Computed values

When Ti6N2O (P-31m) is calculated with DFT-HSE06, the N(E) within ~0.2 eV of E<sub>F</sub> is 0.418 states/eV per atom. When the CaGaAl<sub>2</sub> (001) surface (Pnma) (11.3 Å film) is calculated with r²SCAN+rVV10 (remark: doubtful), the N(E) within ~0.2 eV of E<sub>F</sub> is 0.395 states/eV per atom. When the (101) surface of Ag2Cu3 (P4/nmm) (11.3 Å film) is calculated with GAM, the N(E) within ~0.2 eV of E<sub>F</sub> is 0.256 states/eV per atom. When the (11-20) surface of Sc2HfIr2 (P-3m1) (4.5 Å film) is calculated with DFT-r2SCAN, the N(E) within ~0.2 eV of E<sub>F</sub> is 0.971 states/eV per atom. We ran DFT-HSE06 on the Zr<sub>2</sub>Ir<sub>6</sub>B (111) surface (Fm-3m) (13.9 Å film) and found that its N(E) within ~0.2 eV of E<sub>F</sub> is 0.337 states/eV per atom. When MgIr<sub>4</sub> (I4/m) is calculated with OFR2, the N(E) within ~0.2 eV of E<sub>F</sub> is 0.666 states/eV per atom. We ran DFT-r2SCAN on the AgSn<sub>5</sub> (100) surface (Cmmm) (5.0 Å film) and found that its N(E) within ~0.2 eV of E<sub>F</sub> is 0.384 states/eV per atom. We ran r²SCAN+rVV10 on the NiZrGeAs (100) surface (P4/nmm) (3.7 Å film) (remark: doubtful) and found that its N(E) within ~0.2 eV of E<sub>F</sub> is 0.506 states/eV per atom. We ran DFT-PBEsol on the Zr<sub>6</sub>IrCu<sub>5</sub> (010) surface (Cmmm) (6.8 Å film) and found that its N(E) within ~0.2 eV of E<sub>F</sub> is 1.164 states/eV per atom. We ran DFT-r2SCAN on the (110) surface of MoCu4 (I4/mmm) (7.2 Å film) and found that its N(E) within ~0.2 eV of E<sub>F</sub> is 0.584 states/eV per atom. We ran optPBE-vdW on the LiSnS<sub>2</sub> (11-20) surface (R-3m) (9.4 Å film) and found that its N(E) within ~0.2 eV of E<sub>F</sub> is 0.179 states/eV per atom. We ran SCAN+rVV10 on the ZrIrSi (100) surface (Pnma) (9.8 Å film) and found that its N(E) within ~0.2 eV of E<sub>F</sub> is 0.481 states/eV per atom.